Computed values

With DFT-PBEsol, we obtain for Cu3SnSb (P21/m) a mean Cu–neighbor distance (10 nearest neighbors) of 2.722 Å.